{"formula": "ZnSnO3", "sg": "#161", "xc": "PBE", "volume [Å³/atom]": 12}
{"formula": "HfNbO4", "sg": "#141", "case": "under biaxial strain of +1.5% in the (100) plane, other dimensions fixed", "xc": "PBE", "remark": "doubtful: the average over energy may be far from the value at the Fermi level itself, and can even change the other way", "density of states within about 0.4 eV of the Fermi level [states/eV per atom]": 0.629}
{"formula": "Co3RhAl4", "sg": "#229", "case": "keeping the Ru3RhAl4 lattice", "xc": "PBE", "mean distance to the nearest neighbour [Å]": 2.599, "mean distance from the Co site to its 8 nearest neighbours [Å]": 2.599}
{"formula": "MgMo4Al", "sg": "#12", "case": "biaxial ε∥ = +2.4%, (001) plane", "xc": "PBE+SOC", "density of states within about 0.2 eV of the Fermi level [states/eV per atom]": 0.771}